First-principles data

Q: What does collision-limit rate theory on r2SCAN-D4//ωB97X-D3(BJ) give for the gas-phase formation of MoH₂(O)₂ and HI from MoH(O)₂I and H₂ by protonolysis (remark: the same calculation in ωB97M-V missed its lab check on rates; no saddle was found, and the real rate may be far lower)?
A: The log10 of an upper limit on the rate constant (cm³ molecule⁻¹ s⁻¹) at 100 °C in the high-pressure limit is -29.3, the log10 of an upper limit on the rate constant (cm³ molecule⁻¹ s⁻¹) at 200 °C in the high-pressure limit is -25.0, the log10 of an upper limit on the rate constant (cm³ molecule⁻¹ s⁻¹) at 300 °C in the high-pressure limit is -22.1 and the log10 of an upper limit on the rate constant (cm³ molecule⁻¹ s⁻¹) at 400 °C in the high-pressure limit is -20.1.

Q: What does collision theory for hard spheres 5 Å across give for the gas-phase oxidative addition Rh(EtCp) + PH3 → RhH(EtCp)(PH2) (remark: not checked against measurements; no saddle was found, and the real rate may be far lower; needs a change of spin, so may be far slower; may be far slower at low pressure)?
A: The upper-bound log10 k_inf (singlet pathway, T = 100 °C, k_inf in cm3 molecule-1 s-1) is -9.4, the upper-bound log10 k_inf (singlet pathway, T = 200 °C, k_inf in cm3 molecule-1 s-1) is -9.3, the upper-bound log10 k_inf (singlet pathway, T = 300 °C, k_inf in cm3 molecule-1 s-1) is -9.3 and the upper-bound log10 k_inf (singlet pathway, T = 400 °C, k_inf in cm3 molecule-1 s-1) is -9.3.

Task: estimate the collision-limit rate theory on CCSD(T)//ωB97X-D3(BJ) result for the gas-phase formation of In(CH₃O)₂F and HF from In(CH₃O)F₂ and CH₃OH by protonolysis (remark: the same calculation in ωB97M-V missed its lab check on rates; no saddle was found, and the real rate may be far lower).
Answer: log10 of an upper limit on the rate constant (cm³ molecule⁻¹ s⁻¹) at 100 °C in the high-pressure limit -13.4, log10 of an upper limit on the rate constant (cm³ molecule⁻¹ s⁻¹) at 200 °C in the high-pressure limit -12.8, log10 of an upper limit on the rate constant (cm³ molecule⁻¹ s⁻¹) at 300 °C in the high-pressure limit -12.4 and log10 of an upper limit on the rate constant (cm³ molecule⁻¹ s⁻¹) at 400 °C in the high-pressure limit -12.2

Task: estimate the collision-limit rate theory on ωB97M-V//ωB97X-D3(BJ) result for the gas-phase ligand exchange SiH(N(CH3)2)3 + AlCl3 → SiHCl(N(CH3)2)2 + Al(N(CH3)2)Cl2 (remark: not checked against measurements; no saddle was found, and the real rate may be far lower; the pair may be trapped as a complex; a second search found a slower path, over a saddle).
Answer: log10 of an upper limit on the rate constant (cm³ molecule⁻¹ s⁻¹) at 100 °C in the high-pressure limit -10.1, log10 of an upper limit on the rate constant (cm³ molecule⁻¹ s⁻¹) at 200 °C in the high-pressure limit -9.9, log10 of an upper limit on the rate constant (cm³ molecule⁻¹ s⁻¹) at 300 °C in the high-pressure limit -9.8 and log10 of an upper limit on the rate constant (cm³ molecule⁻¹ s⁻¹) at 400 °C in the high-pressure limit -9.7